Simulation summary

HSE06 on r2SCAN geometries run on V-doped β-Ga2O3 (C2/m, 8.33% of Ga sites substituted, 3.2×10²¹ cm⁻³), periodic supercell, dopant charge state q = 0, site next to 6 O, undoped r2SCAN cell parameters, SOC not included (remark: not checked against measurements) finished: centroid of the lowest minority-spin V d-derived conduction-band level above the VBM = 6.26 eV, bottom of the lowest-lying minority-spin vanadium d band in the conduction band above the valence-band edge = 5.98 eV, top of the lowest V d level in the minority-spin channel of the conduction band above the valence band maximum = 6.39 eV, filling fraction of the lowest-lying minority-spin V d state in the conduction band = 0.0 %, V-projected weight of the lowest spin-minority V d state in the conduction band = 77 %